DFT results

When the reaction [C5H13O2Si]* + Ru(tmm)(CO)3 → [C5H13O2Si]Ru(tmm)(CO)2* + CO (Ru(tmm)(CO)3 = tricarbonyl(trimethylenemethane)ruthenium) at a full inhibitor layer of trimethoxy(propyl)silane (bound by Si(nPr)(OMe)3 + H* → SiC5H13O2* + CH4O; 2.0 per nm²), less one molecule per cell, on a-WO3 with 4.1 OH/nm² (W native oxide model) (A = 1.46 nm² per cell) is calculated with optB88-vdW//r2SCAN+rVV10 (remark: not checked against measurements; an unconfirmed saddle; one patch of a glass that a learned potential made), the transition-state energy relative to the separated reactants is 0.92 eV and the reaction barrier from the adsorbed state is 1.98 eV. When the reaction O-H* + HfCp(NMe2)3 → O-Hf(C5H5)(NMe2)2* + HNMe2 (HfCp(NMe2)3 = (cyclopentadienyl)tris(dimethylamido)hafnium) at a full inhibitor layer of butanoic acid (bound by nPrCOOH + OH* → C4H7O2* + H2O; 3.4 per nm²) on a-SiO2 (4.1 OH/nm²) (A = 1.45 nm² per cell) is calculated with optB88-vdW//r2SCAN+rVV10 (remark: not checked against measurements; from a constrained structure, not a true saddle; one patch of a glass that a learned potential made; the slab has a lower form), the transition-state energy relative to the separated reactants is -0.12 eV, the reaction barrier from the adsorbed state is 1.07 eV and the change in transition-state energy due to the inhibitor (inhibited − uninhibited, most favorable site on each) is 1.78 eV. We ran HSE06-D3(BJ)//r2SCAN+rVV10 on the reaction N-H* + Hf(MeCp)2Me(OMe) → N-Hf(MeCp)2(OMe)* + CH4 (Hf(MeCp)2Me(OMe) = methoxo(methyl)bis(methylcyclopentadienyl)hafnium) at a full inhibitor layer of acetylacetone (enol) (bound by Hacac + NH2* → C5H7O2* + NH3; 3.4 per nm²) on amorphous Si3N4 with 4.3 NH2 and 4.3 NH per nm² (1.16 nm² cell) (remark: not checked against measurements; from a constrained structure, not a true saddle; its edge-sharing tetrahedra may be unusually reactive; one patch of a glass that a learned potential made; the slab has a lower form) and found that its transition-state energy relative to the separated reactants is 7.19 eV, its reaction barrier from the adsorbed state is 8.02 eV and its change in transition-state energy due to the inhibitor (inhibited − uninhibited, most favorable site on each) is 7.27 eV. When the reaction MoOCl4 → MoCl4* + O* on Co (0001), bare (A = 0.84 nm² per cell) is calculated with RPBE//r2SCAN+rVV10 (remark: r2SCAN+rVV10 missed its lab check on barriers; other bonds change too; the path was followed in a higher electronic state), the transition-state energy relative to the separated reactants is -0.75 eV.